Simulation summary

With OFR2, we obtain for Na2CdGe2Se6 (Cc) a heat of formation of -0.6 eV/atom.
With vdW-DF3-opt2, we obtain for YCd4O(BO3)3 (Cm) a heat of formation of -2.2 eV/atom.
Experiment gives ZrS2 (P-3m1) a refractive index of 3.14 (at 589 nm, middle principal value). With r2SCAN+rVV10, we obtain for 1T-ZrS2 (P-3m1) (remark: of the electrons alone, at long wavelengths) an optical refractive index of 2.84 and a birefringence δ of 0.822.
Calculations on Ag2Nb(S2)(P2S6) (Pnma) with vdW-DF2 yield a calculated smallest direct gap of 1.63 eV.